| formula | space group | functional | result |
|---|---|---|---|
| AlMo3N5 | Pca21 | r²SCAN | ρ_calc 7.01 g/cm^3; energy above the convex hull of competing phases 62 meV atom⁻¹; atomisation energy per atom 5.67 eV/atom; DOS at EF 0.16 per eV per atom |
| AlTa3N6 | Cm | r²SCAN | E_f -1.2 eV/atom |
| As1 Os1 Ta1 (110) | F-43m | r²SCAN | surface energy 2.2 J/m2 |
| Ba2V3(PF6)F18 | R3m | HSE | net magnetic moment μ 0.0 μ_B/atom |